HfPd6Cu5 in Cmmm
functional: r2SCAN
plasma frequency: 4.65 eV
rms Fermi velocity: 5.96 ×10⁵ m/s
resistivity times mean free path: 14.6 ×10⁻¹⁶ Ω m²
lowest plasma frequency: 4.14 eV
highest plasma frequency: 4.93 eV
resistivity times mean free path along best axis: 13.2 ×10⁻¹⁶ Ω m²

hexagonal Sc2SbSe in P-6m2
functional: r2SCAN
plasma frequency: 3.31 eV
rms Fermi velocity: 4.61 ×10⁵ m/s
resistivity times mean free path: 21.1 ×10⁻¹⁶ Ω m²
lowest plasma frequency: 3.13 eV
highest plasma frequency: 3.64 eV
resistivity times mean free path along best axis: 16.6 ×10⁻¹⁶ Ω m²

orthorhombic La4InSi3 in Pmm2
functional: r2SCAN
plasma frequency: 2.59 eV
rms Fermi velocity: 3.62 ×10⁵ m/s
resistivity times mean free path: 28.5 ×10⁻¹⁶ Ω m²
lowest plasma frequency: 1.43 eV
highest plasma frequency: 3.86 eV
resistivity times mean free path along best axis: 13.8 ×10⁻¹⁶ Ω m²

tetragonal Fe6GaSi in P4/mmm
functional: r2SCAN
plasma frequency: 5.71 eV
rms Fermi velocity: 4.98 ×10⁵ m/s
resistivity times mean free path: 9.40 ×10⁻¹⁶ Ω m²
lowest plasma frequency: 5.40 eV
highest plasma frequency: 5.86 eV
resistivity times mean free path along best axis: 9.15 ×10⁻¹⁶ Ω m²

orthorhombic SrPd2Au10 in Fmmm
functional: r2SCAN
plasma frequency: 4.79 eV
rms Fermi velocity: 7.46 ×10⁵ m/s
resistivity times mean free path: 17.0 ×10⁻¹⁶ Ω m²
lowest plasma frequency: 4.15 eV
highest plasma frequency: 5.17 eV
resistivity times mean free path along best axis: 15.1 ×10⁻¹⁶ Ω m²

LaRhIn5 in P4/mmm
functional: r2SCAN
plasma frequency: 4.71 eV
rms Fermi velocity: 7.90 ×10⁵ m/s
resistivity times mean free path: 18.7 ×10⁻¹⁶ Ω m²
lowest plasma frequency: 3.99 eV
highest plasma frequency: 5.04 eV
resistivity times mean free path along best axis: 16.5 ×10⁻¹⁶ Ω m²

monoclinic SrMg3In in P21/m
functional: r2SCAN
plasma frequency: 3.55 eV
rms Fermi velocity: 5.44 ×10⁵ m/s
resistivity times mean free path: 23.1 ×10⁻¹⁶ Ω m²
lowest plasma frequency: 2.89 eV
highest plasma frequency: 4.39 eV
resistivity times mean free path along best axis: 16.9 ×10⁻¹⁶ Ω m²

tetragonal MgPd2Pt5 in I4/mmm
functional: r2SCAN
plasma frequency: 4.84 eV
rms Fermi velocity: 3.95 ×10⁵ m/s
resistivity times mean free path: 9.71 ×10⁻¹⁶ Ω m²
lowest plasma frequency: 3.76 eV
highest plasma frequency: 5.30 eV
resistivity times mean free path along best axis: 8.38 ×10⁻¹⁶ Ω m²

trigonal CuZnSb2 in P-3m1
functional: r2SCAN
plasma frequency: 7.91 eV
rms Fermi velocity: 10.9 ×10⁵ m/s
resistivity times mean free path: 9.13 ×10⁻¹⁶ Ω m²
lowest plasma frequency: 7.64 eV
highest plasma frequency: 8.42 eV
resistivity times mean free path along best axis: 8.29 ×10⁻¹⁶ Ω m²

rhombohedral La8AsSe4S3 in R-3m
functional: r2SCAN+rVV10
plasma frequency: 3.44 eV
rms Fermi velocity: 5.07 ×10⁵ m/s
resistivity times mean free path: 22.3 ×10⁻¹⁶ Ω m²
lowest plasma frequency: 2.90 eV
highest plasma frequency: 3.68 eV
resistivity times mean free path along best axis: 19.8 ×10⁻¹⁶ Ω m²

orthorhombic Ag3GeF6 in Pnnm
functional: r2SCAN
plasma frequency: 2.19 eV
rms Fermi velocity: 3.51 ×10⁵ m/s
resistivity times mean free path: 39.6 ×10⁻¹⁶ Ω m²
lowest plasma frequency: 1.80 eV
highest plasma frequency: 2.75 eV
resistivity times mean free path along best axis: 29.2 ×10⁻¹⁶ Ω m²

tetragonal YbCoIn5 in P4/mmm
functional: r2SCAN
plasma frequency: 2.93 eV
rms Fermi velocity: 4.66 ×10⁵ m/s
resistivity times mean free path: 28.0 ×10⁻¹⁶ Ω m²
lowest plasma frequency: 2.86 eV
highest plasma frequency: 2.96 eV
resistivity times mean free path along best axis: 28.0 ×10⁻¹⁶ Ω m²

orthorhombic ScZn3 in Cmcm
functional: r2SCAN
plasma frequency: 5.08 eV
rms Fermi velocity: 6.18 ×10⁵ m/s
resistivity times mean free path: 12.6 ×10⁻¹⁶ Ω m²
lowest plasma frequency: 4.30 eV
highest plasma frequency: 5.84 eV
resistivity times mean free path along best axis: 9.32 ×10⁻¹⁶ Ω m²

tetragonal Ru5CuSi4 in P4/mmm
functional: r2SCAN
plasma frequency: 5.23 eV
rms Fermi velocity: 4.68 ×10⁵ m/s
resistivity times mean free path: 10.6 ×10⁻¹⁶ Ω m²
lowest plasma frequency: 2.99 eV
highest plasma frequency: 6.05 eV
resistivity times mean free path along best axis: 8.11 ×10⁻¹⁶ Ω m²

tetragonal MnNiPtAl in I-4m2
functional: r2SCAN
plasma frequency: 6.44 eV
rms Fermi velocity: 8.42 ×10⁵ m/s
resistivity times mean free path: 10.2 ×10⁻¹⁶ Ω m²
lowest plasma frequency: 5.39 eV
highest plasma frequency: 8.14 eV
resistivity times mean free path along best axis: 6.01 ×10⁻¹⁶ Ω m²

cubic Ca3Ru4Ge4 in I-43m
functional: r2SCAN
plasma frequency: 1.97 eV
rms Fermi velocity: 2.99 ×10⁵ m/s
resistivity times mean free path: 39.5 ×10⁻¹⁶ Ω m²

monoclinic Sr3RhZn3 in C2/m
functional: r2SCAN
plasma frequency: 2.83 eV
rms Fermi velocity: 3.57 ×10⁵ m/s
resistivity times mean free path: 24.9 ×10⁻¹⁶ Ω m²
lowest plasma frequency: 2.20 eV
highest plasma frequency: 3.27 eV
resistivity times mean free path along best axis: 19.9 ×10⁻¹⁶ Ω m²

orthorhombic Ni4Cu3Sn in Pmma
functional: r2SCAN
plasma frequency: 4.25 eV
rms Fermi velocity: 4.13 ×10⁵ m/s
resistivity times mean free path: 11.8 ×10⁻¹⁶ Ω m²
lowest plasma frequency: 3.90 eV
highest plasma frequency: 4.43 eV
resistivity times mean free path along best axis: 10.5 ×10⁻¹⁶ Ω m²

Sr2CaPd2Pt7 in R-3m
functional: r2SCAN
plasma frequency: 3.50 eV
rms Fermi velocity: 4.07 ×10⁵ m/s
resistivity times mean free path: 18.1 ×10⁻¹⁶ Ω m²
lowest plasma frequency: 1.81 eV
highest plasma frequency: 4.09 eV
resistivity times mean free path along best axis: 13.6 ×10⁻¹⁶ Ω m²

Mg2Ni4C in I41/amd
functional: r2SCAN
plasma frequency: 3.05 eV
rms Fermi velocity: 2.76 ×10⁵ m/s
resistivity times mean free path: 16.4 ×10⁻¹⁶ Ω m²
lowest plasma frequency: 1.54 eV
highest plasma frequency: 3.58 eV
resistivity times mean free path along best axis: 12.4 ×10⁻¹⁶ Ω m²

orthorhombic Ti3Ni4P4 in Immm
functional: r2SCAN
plasma frequency: 2.75 eV
rms Fermi velocity: 2.52 ×10⁵ m/s
resistivity times mean free path: 17.4 ×10⁻¹⁶ Ω m²
lowest plasma frequency: 2.49 eV
highest plasma frequency: 2.96 eV
resistivity times mean free path along best axis: 14.8 ×10⁻¹⁶ Ω m²

orthorhombic Rh2CuZn8 in Immm
functional: r2SCAN
plasma frequency: 5.28 eV
rms Fermi velocity: 7.06 ×10⁵ m/s
resistivity times mean free path: 13.1 ×10⁻¹⁶ Ω m²
lowest plasma frequency: 3.60 eV
highest plasma frequency: 6.13 eV
resistivity times mean free path along best axis: 10.1 ×10⁻¹⁶ Ω m²

Y2Sn3 in P4/m
functional: r2SCAN
plasma frequency: 3.19 eV
rms Fermi velocity: 4.93 ×10⁵ m/s
resistivity times mean free path: 26.2 ×10⁻¹⁶ Ω m²
lowest plasma frequency: 2.53 eV
highest plasma frequency: 3.48 eV
resistivity times mean free path along best axis: 23.1 ×10⁻¹⁶ Ω m²

Mo5B2As in I4/mcm
functional: r2SCAN
plasma frequency: 4.63 eV
rms Fermi velocity: 4.04 ×10⁵ m/s
resistivity times mean free path: 9.90 ×10⁻¹⁶ Ω m²
lowest plasma frequency: 4.63 eV
highest plasma frequency: 4.64 eV
resistivity times mean free path along best axis: 9.62 ×10⁻¹⁶ Ω m²

tetragonal MnAl5 in I4/mcm
functional: r2SCAN
plasma frequency: 2.96 eV
rms Fermi velocity: 3.34 ×10⁵ m/s
resistivity times mean free path: 20.6 ×10⁻¹⁶ Ω m²
lowest plasma frequency: 2.77 eV
highest plasma frequency: 3.05 eV
resistivity times mean free path along best axis: 19.4 ×10⁻¹⁶ Ω m²

rhombohedral La2Rh2Ir5 in R-3m
functional: r2SCAN
plasma frequency: 3.26 eV
rms Fermi velocity: 3.01 ×10⁵ m/s
resistivity times mean free path: 15.2 ×10⁻¹⁶ Ω m²
lowest plasma frequency: 2.45 eV
highest plasma frequency: 3.59 eV
resistivity times mean free path along best axis: 12.9 ×10⁻¹⁶ Ω m²

tetragonal Zr8Pd3Zn in P4/mmm
functional: r2SCAN
plasma frequency: 3.63 eV
rms Fermi velocity: 4.19 ×10⁵ m/s
resistivity times mean free path: 16.5 ×10⁻¹⁶ Ω m²
lowest plasma frequency: 2.78 eV
highest plasma frequency: 3.99 eV
resistivity times mean free path along best axis: 13.8 ×10⁻¹⁶ Ω m²

tetragonal FeCo2Zn in P4/mmm
functional: r2SCAN
plasma frequency: 4.11 eV
rms Fermi velocity: 4.14 ×10⁵ m/s
resistivity times mean free path: 12.9 ×10⁻¹⁶ Ω m²
lowest plasma frequency: 2.53 eV
highest plasma frequency: 4.71 eV
resistivity times mean free path along best axis: 9.71 ×10⁻¹⁶ Ω m²

tetragonal CoSn4 in P4/mmm
functional: r2SCAN
plasma frequency: 3.67 eV
rms Fermi velocity: 5.54 ×10⁵ m/s
resistivity times mean free path: 21.7 ×10⁻¹⁶ Ω m²
lowest plasma frequency: 3.64 eV
highest plasma frequency: 3.73 eV
resistivity times mean free path along best axis: 19.2 ×10⁻¹⁶ Ω m²

rhombohedral K3CePa3Se8 in R-3m
functional: r2SCAN+rVV10
plasma frequency: 0.97 eV
rms Fermi velocity: 1.58 ×10⁵ m/s
resistivity times mean free path: 85.8 ×10⁻¹⁶ Ω m²
lowest plasma frequency: 0.76 eV
highest plasma frequency: 1.06 eV
resistivity times mean free path along best axis: 72.4 ×10⁻¹⁶ Ω m²

hexagonal ScMgAu2Si2 in P-6m2
functional: r2SCAN
plasma frequency: 4.53 eV
rms Fermi velocity: 6.71 ×10⁵ m/s
resistivity times mean free path: 17.8 ×10⁻¹⁶ Ω m²
lowest plasma frequency: 4.17 eV
highest plasma frequency: 4.71 eV
resistivity times mean free path along best axis: 16.8 ×10⁻¹⁶ Ω m²

Ti4Ag3 in I4/mmm
functional: r2SCAN
plasma frequency: 4.00 eV
rms Fermi velocity: 4.55 ×10⁵ m/s
resistivity times mean free path: 15.7 ×10⁻¹⁶ Ω m²
lowest plasma frequency: 3.89 eV
highest plasma frequency: 4.20 eV
resistivity times mean free path along best axis: 13.1 ×10⁻¹⁶ Ω m²